At the r²SCAN level, orthorhombic Al<sub>4</sub>CuPtSr<sub>2</sub> in Amm2, #38 shows a G of 39.4 GPa, a Young modulus of 96.6 GPa, a Poisson ratio (ν) of 0.23, a mass density of 5.12 g/cm³, a bulk modulus (K) of 57.1 GPa and a universal anisotropic index of 0.59.

At the r²SCAN level, tetragonal GaRh<sub>2</sub>Sn in P4/mmm, #123 shows a G of 49.7 GPa, a Young modulus of 137 GPa, a Poisson ratio (ν) of 0.38, a mass density of 10.7 g/cm³, a bulk modulus (K) of 183 GPa and a universal anisotropic index of 0.93.

According to r²SCAN, cubic AlCGd<sub>3</sub> in Pm-3m, #221 has a G of 58.1 GPa, a Young modulus of 139 GPa, a Poisson ratio (ν) of 0.19, a mass density of 7.02 g/cm³, a bulk modulus (K) of 75.1 GPa and a universal anisotropic index of 0.01.

As measured, O7STe2 (Pmn21) has a density of 4.61 g/cm³ (calculated from X-ray cell). According to r²SCAN+rVV10, orthorhombic O<sub>7</sub>STe<sub>2</sub> in Pmn2<sub>1</sub>, #31 has a G of 24.7 GPa, a Young modulus of 62.6 GPa, a Poisson ratio (ν) of 0.27, a mass density of 4.85 g/cm³, a bulk modulus (K) of 37.9 GPa and a universal anisotropic index of 0.86.

According to r²SCAN, Mg8Ag2Sn in Imm2 has a G of 19.0 GPa, a Young modulus of 50.5 GPa, a Poisson ratio (ν) of 0.33, a mass density of 3.77 g/cm³, a bulk modulus (K) of 48.8 GPa and a universal anisotropic index of 0.29.

At the r²SCAN+U level, monoclinic CoO<sub>8</sub>P<sub>2</sub>Sn in P2<sub>1</sub>/m, #11 shows a G of 44.6 GPa, a Young modulus of 103 GPa, a Poisson ratio (ν) of 0.16, a mass density of 4.28 g/cm³, a bulk modulus (K) of 50.0 GPa and a universal anisotropic index of 0.36.

At the r²SCAN level, hexagonal Ba<sub>2</sub>Mg<sub>6</sub>Sn<sub>3</sub> in P-62m, #189 shows a G of 26.8 GPa, a Young modulus of 64.6 GPa, a Poisson ratio (ν) of 0.21, a mass density of 3.94 g/cm³, a bulk modulus (K) of 36.7 GPa and a universal anisotropic index of 0.05.

According to r²SCAN, tetragonal BLiSi<sub>2</sub> in P4<sub>2</sub>/nmc, #137 has a G of 92.7 GPa, a Young modulus of 216 GPa, a Poisson ratio (ν) of 0.17, a mass density of 2.39 g/cm³, a bulk modulus (K) of 109 GPa and a universal anisotropic index of 0.11.